DFT results

HSE06 hybrid DFT run on near-interface Sc_Hf in an a-HfO2/a-SiO2 stack, 0.0 Å into the amorphous HfO2 from interface 2, at a site bonded to 7 O (remark: one site in one model; a metastable level; the glass itself may hold the carrier; involves a charge at which the stack's own anions bond to each other; this method missed its lab check; includes rebonding) finished: E − EV of amorphous HfO2 for the vertical +1 → 0 transition = 5.43 eV, Franck-Condon shift in the final state of the +1 → 0 charge transition = 4.57 eV, offset ΔQ of the potential energy minima in the configuration coordinate diagram, +1/0 = 5.9 amu^½ Å